Computed values

1. AlZn₂AuY₄ (R-3m): GGA-PBEsol formation energy -0.51 eV/atom
2. Cs2BaMg2S4 (C2/m): HSE06 hybrid DFT computed bandgap energy 3.49 eV
3. Pt8Pd2ZnHg (I4/mmm), on the lattice of Pt8Ni2ZnHg: PBEsol+DMFT largest screened d-shell local moment in the paramagnetic phase 0.109 Bohr magnetons, largest equal-time local magnetic moment of any d shell 0.782 Bohr magnetons, mass enhancement m*/m 1.039
4. Al₃Sc₃N₂O₆ (C2/m): r2SCAN+D3(BJ)-ATM formation energy -2.96 eV/atom
5. GaLuRb₂Br₆ (R-3): HSE06 hybrid DFT computed bandgap energy 4.35 eV
6. Nb₂Mg₃O₈ (R-3m): r2SCAN meta-GGA computed bandgap energy 4.95 eV
7. InHg₂CsSe₄ (I222): GGA-PBEsol (remark: doubtful) hole effective mass m_h* harmonically averaged over directions 1.184 m_0
8. Mo₂Ti₂S₅Se₃ (P3m1), [11-20], [1-100] shear strain component = +1.12%: r2SCAN+D3(BJ) electronic density of states near the Fermi level (within about 0.4 eV) 0.247 states/eV per atom, ΔE vs. the undeformed cell 0.449 meV atom⁻¹, τ 0.670 GPa
9. CrB-type VB: r2SCAN meta-GGA (remark: without LO-TO splitting) ω_max(Γ) 794 cm⁻¹
10. AlLi₂ (C2/m): r2SCAN+SOC electronic density of states near the Fermi level (within about 0.2 eV) 0.288 states/eV per atom
11. NaTaN2 (I-42d): LAK formation energy -1.18 eV/atom
12. AlMn (P4/mmm): PBEsol+SOC net magnetic moment μ 0.92 μB per atom
13. WB (P2₁/m): r2SCAN meta-GGA electronic density of states near the Fermi level (within about 0.4 eV) 0.365 states/eV per atom
14. ScLaSb (P4/nmm): rSCAN electronic density of states near the Fermi level (within about 0.4 eV) 1.073 states/eV per atom
15. SrMg₂SbBi (P3m1): GGA-PBEsol C13 21.35 GPa, C33 63.90 GPa, C44 27.74 GPa, Poisson's ratio (Voigt–Reuss–Hill average) 0.230, polycrystalline longitudinal sound velocity 3.765 km s⁻¹, transverse elastic wave velocity in the polycrystal 2.229 km s⁻¹
16. Al₄BAs₅ (R3m): GFN1-xTB (tight binding) incompressibility 80 GPa
17. MoGeSi (P-62m): optB88-vdW electronic density of states near the Fermi level (within about 0.2 eV) 0.668 states/eV per atom
18. HfRbCsBr₆ (I-4): r2SCAN meta-GGA (remark: doubtful) hole effective mass m_h* harmonically averaged over directions 1.313 m_0, Hill-averaged shear modulus G_H 6.69 GPa, Young's modulus E in the Hill approximation 16.94 GPa, largest normal-mode wavenumber at the simulation cell's Brillouin-zone center 202.1 cm⁻¹, ΔE_mix vs. I4/m Rb₂HfBr₆ and I4/m Cs₂HfBr₆ 1.430 meV atom⁻¹, Poisson's ratio (Voigt–Reuss–Hill average) 0.266
19. SiSe₂ (Ibam): revPBE0 computed minimum vertical band gap 3.900 eV
20. Al₃PAs₂ (Imm2), pressure: 8 GPa: HSE06 hybrid DFT computed bandgap energy 1.96 eV
21. AlGa₂N₃ (I-4m2): GGA-PBEsol mean atomic volume 11.1 Å3/atom
22. L12 ZrPt3 (Pm-3m): GGA-PBEsol incompressibility 253 GPa
23. RuCuCaSi₂ (I-4m2): GGA-PBEsol formation energy -0.54 eV/atom
24. Ag₆SrF₈ (R-3), uniaxial strain ∥ [1-100]: -1.5%: GGA-PBEsol (remark: doubtful) ε_s 11.9